Within DFT (PBEsol), Sc2NiAs (space group Amm2) (remark: without LO-TO splitting) is found to have a top optical phonon of 264 cm-1. Within PET-OMat-S (machine-learned potential), tetragonal La5As4Bi (space group #139) (remark: without LO-TO splitting) is found to have a top optical phonon of 166 cm-1. Within MACE-MPA-0 (machine-learned potential), rhombohedral MnNiF6 (space group #148) (remark: without LO-TO splitting) is found to have a top optical phonon of 585 cm-1. hexagonal SrPt2Si (space group #180) was studied in PET-OMAD-S (machine-learned potential) (remark: without LO-TO splitting), where its top optical phonon equals 467 cm-1.